Computed values

r²SCAN gives Li$_{3}$Mg$_{2}$IrO$_{6}$ [#12] an electron mass (along a) of 2.0 m_e and an electron mass (along b) of 2.0 m_e.
r²SCAN+rVV10 predicts that Tl$_{2}$BiAuBr$_{6}$ [#1] has an electron mass (at 18° from the normal to the bc plane) of 0.55 m_e, an electron mass (at 8° from b) of 0.94 m_e and an electron mass (at 20° from [1−1−1]) of 1.7 m_e.
r²SCAN+U predicts that ferrous pyrophosphate (Fe$_{2}$P$_{2}$O$_{7}$) [#2] has an electron mass (at 38° from the normal to the bc plane) of 11 m_e and an electron mass (at 37° from c) of 27 m_e.
r²SCAN+rVV10 gives Fr$_{2}$AmBr$_{4}$ [#139] an electron mass (in the ab plane) of 0.32 m_e and an electron mass (along c) of 0.34 m_e.
r²SCAN predicts that KZr2(AsO4)3 [R-3c] has an electron mass (in the ab plane) of 5.0 m_e and an electron mass (along c) of 2.9 m_e.
r²SCAN+rVV10 gives KMgInP2 [C2/m] an electron mass (along b) of 0.12 m_e, an electron mass (at 17° from the normal to the ab plane) of 0.34 m_e and an electron mass (at 17° from a) of 0.42 m_e.
r²SCAN+rVV10 gives C9H6Cu3O9 [P21/m] an electron mass (along b) of 3.9 m_e, an electron mass (at 24° from the normal to the bc plane) of 8.5 m_e and an electron mass (at 7° from [10−1]) of 19 m_e.
r²SCAN+rVV10 predicts that K$_{6}$HgSe$_{4}$ [#186] has an electron mass (in the ab plane) of 0.31 m_e and an electron mass (along c) of 0.37 m_e.
r²SCAN+U predicts that CoHfF$_{6}$ [#166] has an electron mass (in the ab plane) of 24 m_e and an electron mass (along c) of 18 m_e.
r²SCAN predicts that Li$_{4}$TaNb$_{3}$O$_{12}$ [#146] has an electron mass (in the ab plane) of 2.9 m_e and an electron mass (along c) of 1.5 m_e.
r²SCAN+U+rVV10 gives TlMnVBr$_{6}$ [#5] an electron mass (along [101]) of 1.4 m_e, an electron mass (at 2° from [10−1]) of 4.3 m_e and an electron mass (along b) of 6.6 m_e.
r²SCAN gives gallium vanadate (GaVO$_{4}$) [#63] an electron mass (along c) of 3.4 m_e, an electron mass (along a) of 5.7 m_e and an electron mass (along b) of 6.8 m_e.
r²SCAN+rVV10 predicts that SrInAlTe$_{4}$ [#125] has an electron mass (in the ab plane) of 0.36 m_e and an electron mass (along c) of 0.15 m_e.
r²SCAN+rVV10 gives Fr$_{2}$PbCl$_{4}$ [#139] an electron mass (in the ab plane) of 0.28 m_e and an electron mass (along c) of 3.9 m_e.
r²SCAN predicts that SrOsO3 [C2/m] has an electron mass (at 9° from a) of 1.7 m_e, an electron mass (along b) of 3.9 m_e and an electron mass (at 9° from the normal to the ab plane) of 6.7 m_e.
r²SCAN+U gives SrTi$_{11}$O$_{20}$ [#2] an electron mass (along b) of 5.0 m_e and an electron mass (normal to the ab plane) of 34 m_e.
r²SCAN gives AcTiO$_{3}$Cl [#12] an electron mass (along b) of 5.8 m_e and an electron mass (along a) of 14 m_e.
r²SCAN+U predicts that calcium ferrite (CaFe$_{2}$O$_{4}$) [#141] has an electron mass (along c) of 6.0 m_e.
r²SCAN+rVV10 predicts that CsSbCl6 [C2/c] has an electron mass (at 4° from the normal to the bc plane) of 1.5 m_e, an electron mass (along b) of 3.4 m_e and an electron mass (at 4° from c) of 4.2 m_e.
r²SCAN+rVV10 predicts that SrHgGeSe$_{4}$ [#40] has an electron mass (along c) of 0.40 m_e, an electron mass (along a) of 0.42 m_e and an electron mass (along b) of 0.72 m_e.
r²SCAN gives TlZn(SO$_{4}$)Cl [#14] an electron mass (at 3° from a) of 0.61 m_e, an electron mass (at 3° from the normal to the ab plane) of 0.87 m_e and an electron mass (along b) of 1.8 m_e.
r²SCAN+U+rVV10 predicts that NH$_{4}$Fe(SO$_{4}$)$_{2}$ [#146] has an electron mass (in the ab plane) of 14 m_e.
r²SCAN+U gives SnNbMoO$_{6}$ [#102] an electron mass (in the ab plane) of 2.5 m_e and an electron mass (along c) of 2.1 m_e.
r²SCAN predicts that La$_{2}$CdB$_{10}$O$_{19}$ [#5] has an electron mass (at 19° from a) of 40 m_e.
r²SCAN+U gives Na$_{2}$FeRhO$_{4}$ [#10] an electron mass (along b) of 0.80 m_e and an electron mass (along a) of 5.7 m_e.
r²SCAN+U gives Li2Cr3NbO8 [P63mc] an electron mass (in the ab plane) of 21 m_e and an electron mass (along c) of 4.0 m_e.
r²SCAN+rVV10 predicts that CaAuScTe$_{3}$ [#11] has an electron mass (at 6° from the normal to the bc plane) of 0.23 m_e, an electron mass (along b) of 0.38 m_e and an electron mass (at 6° from c) of 2.4 m_e.
r²SCAN+rVV10 gives Cs$_{2}$MgPu$_{2}$S$_{6}$ [#12] an electron mass (along b) of 7.5 m_e and an electron mass (along a) of 12 m_e.
r²SCAN+U+rVV10 gives Tl2VBr5Cl [I4mm] an electron mass (in the ab plane) of 2.7 m_e and an electron mass (along c) of 1.8 m_e.
r²SCAN+rVV10 gives Li$_{3}$IBr$_{2}$ [#9] an electron mass (at 10° from a) of 0.39 m_e and an electron mass (across that direction) of 0.40 m_e.
r²SCAN+rVV10 predicts that WMoSe$_{2}$S$_{2}$ [#187] has an electron mass (in the ab plane) of 0.43 m_e.
r²SCAN+U gives nickel diselenite (NiSe$_{2}$O$_{5}$) [#60] an electron mass (along c) of 1.1 m_e, an electron mass (along a) of 1.4 m_e and an electron mass (along b) of 1.4 m_e.